When the (010) surface plane of Sn2SrTe3 (#12) (20.5 Å film) is calculated with N12, the electron affinity is 4.38 eV.

We ran r2SCAN on the (10-10) surface plane of AlCu2FeO4 (#164) (7.3 Å film) and found that its electron affinity is 4.83 eV.

When the (010) surface of InGaAl3P5 (Imm2) (7.8 Å film) is calculated with r2SCAN, the electron affinity is 4.14 eV.

We ran PBEsol on the (11-20) surface plane of As2Ga2In3Sb3 (#160) (8.8 Å film) and found that its electron affinity is 3.97 eV.

We ran MS-PBEl on the (100) surface plane of Al2InSb3 (#5) (20.0 Å film) and found that its electron affinity is 3.86 eV.

We ran HSE06 on the (100) surface plane of Li2RaS4Si (#121) (16.5 Å film) and found that its electron affinity is 2.81 eV.

When the (100) surface plane of B2PbSe4 (#97) (7.4 Å film) is calculated with r²SCAN+rVV10, the electron affinity is 3.86 eV.

When the (100) surface plane of AuCl6CuRb2 (#139) (14.0 Å film) is calculated with PBEsol, the electron affinity is 5.29 eV.

We ran HSE06 on the (001) surface plane of KNaO2Zn (#15) (8.9 Å film) and found that its electron affinity is 1.50 eV.

When the (100) surface plane of As2BaMnO8 (#12) (8.1 Å film) is calculated with r²SCAN+rVV10 (remark: not the ground state), the electron affinity is 6.09 eV.

We ran r2SCAN on a neutral S vacancy (site 1 of 3) in a sheet of Pt2S3Se (36-atom cell) (remark: doubtful) and found that its electron affinity is 5.02 eV.

When the (010) surface of Cs2PbZn2S4 (C2/m) (4.0 Å film) is calculated with PBEsol+D3(BJ), the electron affinity is 2.26 eV.

When the (100) surface plane of Bi2CsF7 (#65) (7.3 Å film) is calculated with r2SCAN, the electron affinity is 2.54 eV.

When the (11-20) surface plane of Al5AsPSb3 (#160) (8.4 Å film) is calculated with PBEsol, the electron affinity is 4.31 eV.

We ran LDA on the (100) surface plane of BaBr3Rb (#59) (12.2 Å film) and found that its electron affinity is 1.93 eV.

We ran HSEsol on a (11-20)-oriented slab of HgO2Sr (about 12 Å thick, with Mg for the outermost Hg) and found that its electron affinity is 1.79 eV.